With HISS, we obtain for Sn on Hf's site next to a vacancy of O in monoclinic HfO2 [P21/c] (on the O site with 3 Hf neighbours at a mean 2.08 Å, net spin 0 μB at charge 0 and 1 μB at charge -1) (remark: the host also self-traps holes; such values missed their lab check) a FWHM at 0 K of the luminescence from hole capture by a centre of charge -1 of 0.45 eV. Calculations on a C atom (bonded to H, 2 C and Ru; one of 8 alike) of intact adsorbed Ru(EtCp)2 on bare α-Al2O3 (0001) substrate (surface coverage 0.73 nm⁻²) with HSE06 ΔSCF on r²SCAN+rVV10 geometries (remark: its lab check passed, but had no case like this) yield a C 1s core ionization energy (relative to the vacuum level of the surface with no adsorbate, calibrated using one experimental peak) of 290.23 eV. With r²SCAN+rVV10, we obtain for the reaction [C5H7O2]* + Ta(NMe2)5 → NMe2* + [C5H7O2]Ta(NMe2)4* (Ta(NMe2)5 = pentakis(dimethylamido)tantalum) at a full inhibitor layer of acetylacetone (enol) (bound by Hacac → C5H7O2* + ½ H2; 2.7 per nm²) on bare Cu(111) (1.48 nm² cell) (remark: not checked against measurements; from a constrained structure, not a true saddle) an ETS relative to the separated reactants of 0.88 eV and a ΔE‡ (from the adsorbed state) of 1.57 eV. With ωB97M-V/C-PCM//B3LYP-D4, we obtain for the aqueous cleavage of the Si-O bond of Si((CH2)3NH2)(OH)2-OSiH3 (a cluster model of a low-k film or a silane's monolayer) by HF with H3O⁺ (explicit solvation by 3 extra waters, 1 molar etchant in preassociated form, associative channel) (remark: this method missed its lab check) a Gibbs free energy of activation ΔG‡ at 25 °C for the greatest climb from the reactants or any previously reached minimum of 39.1 kJ/mol and a log10 of the reaction rate per bond in 1/s from the Eyring equation at 25 °C with the preassociated etchant complex at 1 M of 6.0.